According to DFT (r2SCAN), MgZnO$_{2}$ [No. 65] has an incompressibility of 126 GPa.
According to DFT-PBEsol, germanium monoarsenide [No. 123] has an incompressibility of 85 GPa.
According to MACE-MPA-0 (machine-learned potential), MgCd4ZnSe5S [Pm] has an incompressibility of 44 GPa.
According to MACE-MPA-0 (machine-learned potential), KIn$_{2}$Ga [No. 216] has an incompressibility of 22 GPa.
According to PET-OMat-S (machine-learned potential), InGa$_{2}$AsP$_{2}$ [No. 9] has an incompressibility of 63 GPa.
At the EAM (force field) level, Co$_{4}$NiPt$_{2}$Cu$_{5}$ [No. 25] shows an incompressibility of 162 GPa.
At the PET-OMat-S (machine-learned potential) level, Ti2Nb2MnFe7 [P3m1] shows an incompressibility of 117 GPa.
According to PET-MAD-S 1.6 (machine-learned potential), NbW$_{2}$Mo$_{3}$C$_{6}$ [No. 156] has an incompressibility of 294 GPa.
According to SevenNet-l3i5 (machine-learned potential), LaTiGe$_{2}$ [No. 63] has an incompressibility of 81 GPa.
According to MEAM (force field), MnFeNi$_{2}$ [No. 119] (remark: not the ground state) has an incompressibility of 167 GPa.
At the PET-MAD-S 1.6 (machine-learned potential) level, Hf5ZrN6 [P-62m] shows an incompressibility of 215 GPa.
At the PET-OMat-S (machine-learned potential) level, In$_{6}$As$_{2}$SbP$_{3}$ [No. 8] shows an incompressibility of 45 GPa.